r2SCAN gives Ni on the Pd site in InPd2Y2 [No. 127] (1/12 substitution) a lattice parameter along the a axis of 7.716 Å, a length of lattice vector c of 3.662 Å, a doped-site bond distance d_avg, averaged over the 9 nearest neighbours of 2.888 Å and a volume change per atom of -0.799 %.

BEEF-vdW predicts that a (010) slab of Ga4Mg2Ca3 [No. 12] (thickness t = 9.0 Å) has a WF of 3.66 eV.

PBEsol gives NiCuLaGe2 [No. 129] a density of electronic states g(E) within roughly 0.2 eV on either side of the Fermi level of 0.430 states/eV per atom, a Hill shear modulus of 61.04 GPa, a Hill-averaged Young's modulus of 156.0 GPa, an elastic constant C11 of 205.5 GPa, an elastic constant C12 of 52.60 GPa and an elastic constant C13 of 89.94 GPa.

r2SCAN gives the neutral Te vacancy in Ca2LiNTe [No. 123] (periodic cell with 30 atoms) a calculated largest energy gap near the Fermi level of 0.435 eV and a calculated HOMO-LUMO gap of 0.435 eV.

rVV10 predicts that a nanosheet of ScSbSeTe2 [No. 12] (number of layers: 1) has a calculated band gap Eg of 0.96 eV.

r2SCAN predicts that the (101) surface of Sc5PtNi4 [P4/mmm] (9.3 Å film) has a WF of 3.70 eV.

HSE06 predicts that the (11-20) surface of CoNi3Cu2 [P3m1] (6.2 Å film) has a magnetic moment of 0.78 Bohr magnetons per atom.

DD-r²SCANH gives the neutral S vacancy in Mg4STe3 [No. 25] (periodic cell with 32 atoms) a calculated largest energy gap near the Fermi level of 2.616 eV and a calculated HOMO-LUMO gap of 2.616 eV.

r²SCAN+D4 predicts that a neutral Se self-interstitial in Al2MgSe4 [No. 82] (56-atom supercell, referenced to the pure elements) (remark: doubtful: it includes the strain energy of another functional's geometry) has an energy of formation of 1.68 eV.

GFN1-xTB (tight binding) predicts that the neutral C vacancy in SnSi3CGe3 [No. 25] (periodic cell with 32 atoms) has a density of electronic states g(E) within roughly 0.4 eV on either side of the Fermi level of 0.274 states/eV per atom.

r2SCAN gives Ir substituting for Cr in C40 CrSi2 [P6222] (1 in 9) a calculated HOMO-LUMO gap of 0.000 eV.

PBEsol predicts that a (110) slab of InPt2Hf2Sb [No. 122] (thickness t = 8.9 Å) has a surface energy σ of 1.88 J/m².